1. hydroxylated m-HfO2(001) slab with 7.6 bridge-bonded OH per nm² of surface, surface Hf atom (bonded to 6 O, and to O of the adsorbate; 1.1 Å below the adsorbate-free surface's top heavy atom) beside intact adsorbed HCOOH, adsorbed at an areal density of 0.95/nm²: PBEsol ΔSCF on r2SCAN+rVV10 geometries (remark: its lab check passed, but had no case like this; at best metastable, as a reacted form is lower; less sure for a transition metal in a compound) core-level Hf 4f7/2 binding-energy shift (relative to the substrate's own line) 0.10 eV